Simulation summary

Within the Bethe-Salpeter equation for an X-ray absorption spectrum (on r²SCAN's bands), Al4C2SeS (I-4) is found to have a cross-section at the first peak of the C K edge by the Bethe-Salpeter equation of 3.00 Mb.